Computed values

r2SCAN+D3(BJ) predicts that a neutral V_Ba center in BaHLiO [P4/nmm] (periodic cell with 32 atoms) (remark: doubtful: the moment doesn't fit the electron count, so bands are partly filled on this k-mesh) has a net spin magnetization integrated over the cell of 1.778 Bohr magnetons and a max. atomic spin moment ms of 0.226 Bohr magnetons.
TASK gives a neutral V_F center (site 1 of 3) in F5InMg [C2/c] (periodic cell with 28 atoms) a net spin magnetization integrated over the cell of 0.999 Bohr magnetons.
HLE17 gives a Ru_Ca center in tetragonal CaO4W (x_Ru = 25%) (remark: doubtful: the run may have ended in a false, metastable or unconverged electronic or spin state) a net spin magnetization integrated over the cell of 0.000 Bohr magnetons and a max. atomic spin moment ms of 0.035 Bohr magnetons.
WC gives a neutral V_Fe center (site 1 of 2) in tavorite FFeLiO4S [P-1] (periodic cell with 32 atoms) (remark: doubtful: the moment doesn't fit the electron count, so bands are partly filled on this k-mesh) a net spin magnetization integrated over the cell of 4.911 Bohr magnetons and a max. atomic spin moment ms of 3.935 Bohr magnetons.
TASK gives Pt substituting for Nb in B-Nb2O5 [C2/c] (1 in 8) a net spin magnetization integrated over the cell of 1 Bohr magnetons and a max. atomic spin moment ms of 0.601 Bohr magnetons.
r2SCAN meta-GGA gives a Co_Ta center in M'-GdO4Ta (1 out of 4) a net spin magnetization integrated over the cell of 30 Bohr magnetons and a max. atomic spin moment ms of 6.752 Bohr magnetons.
HSE06 hybrid DFT gives a neutral V_As center (7-fold site) in As3Ba2Cd2 [C2/m] (periodic cell with 42 atoms) (remark: doubtful) a net spin magnetization integrated over the cell of 1 Bohr magnetons.
rMS-RPBEl predicts that a neutral Cu vacancy in Ba2CuBiO6 [I4/mmm] (40-atom cell) (remark: doubtful: the moment doesn't fit the electron count, so bands are partly filled on this k-mesh) has a net spin magnetization integrated over the cell of 2.701 Bohr magnetons and a max. atomic spin moment ms of 0.332 Bohr magnetons.
MS1 predicts that a Bi_Te center in Cd3SSeTe [Cc] (1 out of 6) (remark: doubtful) has a net spin magnetization integrated over the cell of 0.291 Bohr magnetons and a max. atomic spin moment ms of 0.073 Bohr magnetons.
r2SCAN meta-GGA predicts that a neutral V_Sc center (site 2 of 2) in AlN6Sc4Y [C2/m] (periodic cell with 36 atoms) (remark: doubtful: the moment doesn't fit the electron count, so bands are partly filled on this k-mesh) has a net spin magnetization integrated over the cell of 1.439 Bohr magnetons and a max. atomic spin moment ms of 0.301 Bohr magnetons.
PBEsol+SOC predicts that a neutral H_i center in Mg3MnN3 [P-3] (periodic cell with 42 atoms) has a net spin magnetization integrated over the cell of 0.998 Bohr magnetons, a max. atomic spin moment ms of 1.950 Bohr magnetons and a maximum absolute local orbital moment of 0.001 Bohr magnetons.
r2SCAN+D3(BJ)-ATM gives Ti substituting for Sc (site 1 of 3) in Sc3GaAl4N8 [Cm] (1 in 6) a net spin magnetization integrated over the cell of 1 Bohr magnetons and a max. atomic spin moment ms of 0.636 Bohr magnetons.
DFT-LDA predicts that an In_Si center in gamma-O7Si2Y2 (1 out of 8) has a net spin magnetization integrated over the cell of 1 Bohr magnetons and a max. atomic spin moment ms of 0.206 Bohr magnetons.
DFT (PBEsol) gives an Ag_Mo center (site 1 of 2) in beta-MgMoO4 (1 out of 4) a net spin magnetization integrated over the cell of 3 Bohr magnetons and a max. atomic spin moment ms of 0.659 Bohr magnetons.
DFT (PBEsol) gives a P_S center (next to 2 Ag and 2 Ga) in AgGa2IS3 [Cm] (1 out of 15) (remark: doubtful: it relaxed to a cell whose proportions differ from the given one's by over 8%) a net spin magnetization integrated over the cell of 1 Bohr magnetons and a max. atomic spin moment ms of 0.233 Bohr magnetons.
DFT (PBEsol) gives a Co_Cu center (site 2 of 3) in AgCu7 [Fmmm] (1 out of 28) (remark: doubtful) a net spin magnetization integrated over the cell of 0.712 Bohr magnetons.
DFT (PBEsol) gives a Si_O center in GdO4V [I4_1/amd] (x_Si = 12.5%) a net spin magnetization integrated over the cell of 16 Bohr magnetons and a max. atomic spin moment ms of 6.863 Bohr magnetons.
r2SCAN meta-GGA gives a Te_As center in AsSbSr3 [Pmmn] (1 out of 6) a net spin magnetization integrated over the cell of 0.997 Bohr magnetons and a max. atomic spin moment ms of 0.025 Bohr magnetons.
DFT-LDA predicts that a Cl_O center (site 2 of 3) in CsO8P2Ta [C2/m] (1 out of 24) (remark: doubtful: the moment doesn't fit the electron count, so bands are partly filled on this k-mesh) has a net spin magnetization integrated over the cell of 0.782 Bohr magnetons and a max. atomic spin moment ms of 0.215 Bohr magnetons.
HSEsol predicts that a Sn_Sb center in BaCuSb [P6_3/mmc] (1 out of 8) (remark: doubtful) has a net spin magnetization integrated over the cell of 0.000 Bohr magnetons and a max. atomic spin moment ms of 0.000 Bohr magnetons.
HLE16 predicts that a neutral In-on-As antisite (site 6 of 7) in In5Al2As7 [P1] (28-atom cell) (remark: doubtful: the moment doesn't fit the electron count, so bands are partly filled on this k-mesh) has a net spin magnetization integrated over the cell of 0.709 Bohr magnetons and a max. atomic spin moment ms of 0.146 Bohr magnetons.
r2SCAN meta-GGA gives a neutral Li_In center in InLiS2 [Pna2_1] (periodic cell with 32 atoms) a net spin magnetization integrated over the cell of 2 Bohr magnetons and a max. atomic spin moment ms of 0.395 Bohr magnetons.
DFT (PBEsol) predicts that a Cl_O center (site 2 of 5) in Cr2H4K2MgO10 [P-1] (1 out of 20) has a net spin magnetization integrated over the cell of 1 Bohr magnetons and a max. atomic spin moment ms of 0.685 Bohr magnetons.
r2SCAN+D3(BJ) predicts that a neutral Zr_i center in Hf4S2Se8Zr [P3m1] (periodic cell with 45 atoms) (remark: doubtful) has a net spin magnetization integrated over the cell of 0.322 Bohr magnetons and a max. atomic spin moment ms of 0.051 Bohr magnetons.
r2SCAN meta-GGA predicts that a Nb_Zn center in TeZn [P6_422] (1 out of 12) has a net spin magnetization integrated over the cell of 3 Bohr magnetons and a max. atomic spin moment ms of 2.090 Bohr magnetons.
DFT (PBEsol) predicts that a W_V center in CaO6V2 [C2/m] (1 out of 6) has a net spin magnetization integrated over the cell of 1 Bohr magnetons and a max. atomic spin moment ms of 0.197 Bohr magnetons.
TM gives a neutral V_Cl center in ClSbTe [P3m1] (periodic cell with 27 atoms) (remark: doubtful: the moment doesn't fit the electron count, so bands are partly filled on this k-mesh) a net spin magnetization integrated over the cell of 0.549 Bohr magnetons and a max. atomic spin moment ms of 0.053 Bohr magnetons.
DFT-LDA gives Ag substituting for Zn in RbNaZnS2 [C2/c] (1 in 6) a net spin magnetization integrated over the cell of 0.998 Bohr magnetons and a max. atomic spin moment ms of 0.199 Bohr magnetons.
DFT (PBEsol) predicts that a Co_Ga center in GaInO4Zn [R3m] (1 out of 4) has a net spin magnetization integrated over the cell of 2 Bohr magnetons and a max. atomic spin moment ms of 1.574 Bohr magnetons.
r2SCAN+D3(BJ) gives a neutral Se vacancy (site 2 of 7) in HfSn3SSe7 [P3m1] (36-atom cell) (remark: doubtful: the moment doesn't fit the electron count, so bands are partly filled on this k-mesh) a net spin magnetization integrated over the cell of 1.577 Bohr magnetons and a max. atomic spin moment ms of 0.321 Bohr magnetons.
DFT (PBEsol) gives Al substituting for Ge (site 2 of 2) in SnGe2SiSe8 [P2] (1 in 8) (remark: doubtful: the moment doesn't fit the electron count, so bands are partly filled on this k-mesh) a net spin magnetization integrated over the cell of 0.704 Bohr magnetons and a max. atomic spin moment ms of 0.041 Bohr magnetons.
MN15-L gives a Mg_Hf center in o-HfO2 [Pca2_1] (1 out of 8) a net spin magnetization integrated over the cell of 2 Bohr magnetons and a max. atomic spin moment ms of 0.646 Bohr magnetons.